{"compound": "HfTiO4", "space_group": "Cmmm, No. 65", "method": "r²SCAN+U", "magnetization M [μB per atom]": 0.00}
{"compound": "PtTiO4", "space_group": "Cmmm", "system": "temperature: 300", "method": "r²SCAN+U", "κ_ph ∥ c (300 K, BTE, r2SCAN with Hubbard U) [W m-1 K-1]": 48.27}
{"compound": "MoO3", "space_group": "P63/m, No. 176", "method": "r²SCAN", "magnetization M [μB per atom]": 0.00}
{"compound": "LiBeP", "space_group": "P4/nmm, No. 129", "method": "r²SCAN+rVV10", "density [g/cc]": 2.01, "decomposition energy (negative if stable) [meV atom⁻¹]": -127, "atomisation energy per atom [eV atom⁻¹]": 3.68, "measured": "density = 1.98 g/cm³ (anti-PbFCl type)"}
{"compound": "BaBi6O", "space_group": "P-3m1, No. 164", "method": "r²SCAN", "remark": "with spin-orbit coupling", "decomposition energy (negative if stable) [meV atom⁻¹]": 56}
{"compound": "Rh3Te4", "space_group": "P63/mmc, No. 194", "method": "r²SCAN", "spectral bandwidth of optical hyperbolicity [eV]": 0.00, "CIELAB chroma": 7, "CIE L*": 79, "a* (redness/greenness)": 2, "CIELAB b*": 7, "minimum principal-axis plasma energy ħω_p,min [eV]": 2.64}
{"compound": "CH2BN", "space_group": "Pmm2, No. 25", "method": "HSE06", "theoretical min. direct gap [eV]": 5.95}
{"compound": "Rb3ReO5", "space_group": "P-3, No. 147", "method": "r²SCAN", "volume per atom [Å3/atom]": 23.0}